Computed values

crystal & case & theory & remark & result \\
\hline
Ir at an Hf site in a-Hf$_{41}$Si$_{11}$N$_{48}$ & mean over sites & PBEsol on r2SCAN geometries & not checked against measurements; a learned potential made the glass; some hops don't start from their lowest state; only 1 site gave a value; sites were chosen for an easy hop of the host's atom & dopant–vacancy pair binding energy, adjacent Hf vacancy, positive if attractive -0.50 eV; ΔQ relative to Hf self-diffusion (ΔE$_m$ − E$_b$, vacancy mechanism, E$_b$ > 0 for attraction) -0.07 eV \\
Au at an Hf site in a-Hf$_{41}$Si$_{11}$N$_{48}$ & mean over sites & PBEsol on r2SCAN geometries & not checked against measurements; a learned potential made the glass; some hops differ from the host atom's; sites were chosen for an easy hop of the host's atom & dopant–vacancy pair binding energy, adjacent Hf vacancy, positive if attractive -0.39 eV \\